Computed values

| Formula | Space group | Theory | Re εr at 633 nm wavelength | Imaginary permittivity ε″ at 633 nm |
|---|---|---|---|---|
| YIrIn2 | Cmcm | DFT (r2SCAN) | 2.4 | 18 |
| Ca3Cu3Ga8 | #12 | DFT (r2SCAN) | -14 | 23 |
| Y6P2Se3S | #12 | DFT (r2SCAN) | -1.6 | 2.7 |
| Ti11Sb5 | #97 | DFT (r2SCAN) | -1.7 | 18 |
| Hf5Ru4Ir | #123 | DFT (r2SCAN) | 3.6 | 20 |
| CeMg2P2 | #164 | DFT (r2SCAN) | 4.5 | 2.5 |
| BaNi2Si2 | #63 | DFT (r2SCAN) | -1.8 | 15 |
| Fr2CrBr4 | #139 | r2SCAN+U+rVV10 | 2.7 | 0.05 |
| Ti4Rh3Ir | P4/mmm | DFT (r2SCAN) | 2.7 | 23 |
| AgPd2Te4 | #10 | r2SCAN+rVV10 | -9.8 | 21 |
| hexagonal PtSn | - | DFT (r2SCAN) | -8.3 | 12 |
| RhTeS | #14 | DFT (r2SCAN) | 14 | 16 |
| Nb2WSe6 | #12 | r2SCAN+rVV10 | 10 | 12 |
| ScNiBC | #129 | DFT (r2SCAN) | 4.3 | 19 |
| SrAg2GaGe | Imm2 | DFT (r2SCAN) | 7.0 | 21 |
| CuAl4 | #87 | DFT (r2SCAN) | -22 | 24 |
| Cu2PSe3 | Imm2 | DFT (r2SCAN) | 9.2 | 6.9 |
| Y6SbAs2P3 | #12 | DFT (r2SCAN) | 7.8 | 10 |
| Ca2Au3ZnAl4 | #115 | DFT (r2SCAN) | -12 | 14 |
| Ba5Mg4Ag4 | #87 | DFT (r2SCAN) | -8.9 | 13 |
| B2 LiMg | Pm-3m | DFT (r2SCAN) | -19 | 20 |
| CoCuGa2 | #123 | DFT (r2SCAN) | 1.6 | 17 |
| ZrTaGa | #69 | DFT (r2SCAN) | 3.4 | 21 |
| Sr2Ni4SnSb3 | #115 | DFT (r2SCAN) | -3.1 | 9.2 |
| Mg4RhGa | #15 | DFT (r2SCAN) | -16 | 18 |
| Gd3ScO | #221 | DFT (r2SCAN) | -4.3 | 17 |
| Er3Ni6Ga2 | #229 | DFT (r2SCAN) | -15 | 29 |
| LaMgAu4Sn2 | #166 | DFT (r2SCAN) | -6.4 | 21 |
| SrAgAl2 | #63 | DFT (r2SCAN) | 1.4 | 14 |
| La2Au3Zn6 | #189 | DFT (r2SCAN) | -12 | 19 |
| Rh3PtB2 | #6 | DFT (r2SCAN) | -3.5 | 20 |
| Hf3NiAl3Si2 | #189 | DFT (r2SCAN) | 6.4 | 24 |